Calculated properties

crystal  case  functional  remark  result
MeOH adsorbed on dried amorphous SiO2, with strained, exposed Si and 1.4 free OH per nm²  coverage 0.69 per nm², intact  r²SCAN+rVV10  one small patch, and a learned potential made the glass; the surface is metastable, as it has a lower form  distortion energy of the surface on adsorption 0.80 eV; adsorbate contribution to the deformation energy 0.08 eV; interaction energy between the distorted adsorbate and distorted surface -2.20 eV; ΔE_c,nl on adsorption (nonlocal dispersion term) -0.17 eV; ΔZPE_ads 0.10 eV; maximum harmonic frequency of the adsorbate 3664 cm^-1
(benzene)(1,3-cyclohexadiene)ruthenium adsorbed on Si(100)-(2×1), with one H on each dimer atom  not dissociated, surface concentration 0.85E14 cm-2  r²SCAN+rVV10  -  distortion energy of the surface on adsorption 0.00 eV; adsorbate contribution to the deformation energy 0.01 eV; interaction energy between the distorted adsorbate and distorted surface -0.57 eV; ΔE_c,nl on adsorption (nonlocal dispersion term) -0.45 eV